Calculated properties

Compound & System & Functional & Remark & Core-level Ga 2p3/2 binding-energy shift (relative to the substrate's own line) [eV] & Initial-state part of the Ga 2p3/2 shift (relative to the substrate's own line) [eV] & Final-state (screening) part of the Ga 2p3/2 shift (relative to the substrate's own line) [eV] \\
\hline
GaN(10-10) (clean surface) & surface Ga atom (bonded to 3 N, and to C of the adsorbate; 0.1 Å above the adsorbate-free surface's top heavy atom) beside intact adsorbed AlMe3, at a coverage of 1.01/nm² & r2SCAN ΔSCF on r2SCAN+rVV10 geometries & its lab check passed, but had no case like this; partly dissociated, with a bond stretched by over 18%; at best metastable, as a reacted form is lower & -0.23 & -0.34 & 0.11 \\
bare β-Ga2O3(010) & surface Ga atom (bonded to 3 O, and to Cl of the adsorbate; 0.2 Å below the adsorbate-free surface's top heavy atom) beside intact adsorbed SiMe3Cl, coverage 0.73 per nm² & r2SCAN ΔSCF on r2SCAN+rVV10 geometries & its lab check passed, but had no case like this; the surface is metastable, as it has a lower form; at best metastable, as a reacted form is lower & 0.24 & 0.37 & -0.13 \\